Calculated properties

| Crystal | Space group | System | Theory | Lowest zone-center optical phonon frequency (negative if imaginary) [cm⁻¹] |
|---|---|---|---|---|
| Mg2Hg2S3Se | R3m, No. 160 | (11-20)-plane biaxial strain: -1% | HSE06 | 22.20 |
| CdSe | Fm-3m, No. 225 | (001)-plane biaxial strain: +1% | PBEsol | 83.27 |
| Au2BrI | P-42_1m, No. 113 | uniaxial [110] strain of +1%, laterally clamped | HSE06+D3(BJ) | 23.14 |
| Nb2V3Al | R-3m, No. 166 | (11-20)-plane biaxial strain: -2.4% | PET-OMAD-S (machine-learned potential) | 121.0 |